Calculated properties

Dy5Tl4 (space group #64) by PBE => theoretical density 10.32 g/cm^3, energy relative to competing phases 27 meV atom⁻¹, density of states at the Fermi level 0.69 per eV per atom
Na2OsO4 (space group P-62m) by r2SCAN => theoretical density 6.06 g/cm^3, energy relative to competing phases 10 meV atom⁻¹, cohesive energy 4.61 eV atom⁻¹
BaAu2As4 (space group #70) by r2SCAN => theoretical density 7.41 g/cm^3, energy relative to competing phases 21 meV atom⁻¹, cohesive energy 3.41 eV atom⁻¹
TeSe2 (space group P2) by r²SCAN+D3 => theoretical density 5.15 g/cm^3, energy relative to competing phases 40 meV atom⁻¹
ScFeH4 (space group #63) by r2SCAN => theoretical density 4.09 g/cm^3, energy relative to competing phases 42 meV atom⁻¹, cohesive energy 3.37 eV atom⁻¹, density of states at the Fermi level 0.15 per eV per atom
Hf2Pd2Tl (space group #127) by r2SCAN => theoretical density 13.42 g/cm^3, energy relative to competing phases 17 meV atom⁻¹, cohesive energy 5.13 eV atom⁻¹, density of states at the Fermi level 0.43 per eV per atom
LaBiS3 (space group Pnma) by r2SCAN => theoretical density 5.82 g/cm^3, energy relative to competing phases 23 meV atom⁻¹, cohesive energy 4.47 eV atom⁻¹
CsTi2Te3 (space group #63) by r2SCAN => theoretical density 4.46 g/cm^3, cohesive energy 3.76 eV atom⁻¹
ScRe2O6 (space group P21/c) by r2SCAN => theoretical density 8.51 g/cm^3, energy relative to competing phases 4 meV atom⁻¹, cohesive energy 6.30 eV atom⁻¹, density of states at the Fermi level 0.33 per eV per atom
LuPd2Al (space group #194) by r2SCAN => theoretical density 9.57 g/cm^3, energy relative to competing phases 0 meV atom⁻¹, cohesive energy 4.99 eV atom⁻¹, density of states at the Fermi level 0.56 per eV per atom
Mn2Ga2O7 (space group #227) by r2SCAN => theoretical density 5.79 g/cm^3, energy relative to competing phases 205 meV atom⁻¹, cohesive energy 4.75 eV atom⁻¹
TiIn (space group #123) by r2SCAN => theoretical density 7.13 g/cm^3, density of states at the Fermi level 0.69 per eV per atom